Computed values

We ran DFT (PBE) on CdHg4Se5 (space group I-4m2) and found that its V/N is 30.6 Å³ per atom.
We ran SevenNet-l3i5 (machine-learned potential) on NiCo2SiGe (space group P-6m2) (-3% biaxial strain in the (0001) plane) and found that its V/N is 11.8 Å³ per atom.
We ran DFT (r2SCAN) on InGaAlP3 (space group P3m1) and found that its V/N is 22.2 Å³ per atom.
When GeBiSbSe4 (space group #119) is calculated with DFT (PBEsol), the V/N is 26.0 Å³ per atom.